crystal & symmetry & method & formation enthalpy [eV/atom] \\
\hline
Lu2PoS2 & Immm & r²SCAN+rVV10 & -1.94 \\
NaHfCN3 & Cmme & DFT-r2SCAN & -0.78 \\